DFT results

We ran HSE06 on Pd8SeS in P-4 (remark: doubtful: it includes the strain energy of another functional's geometry) and found that its E_mix (ref. Pd4Se and Pd4S, both P-421c) is 1.396 meV per atom.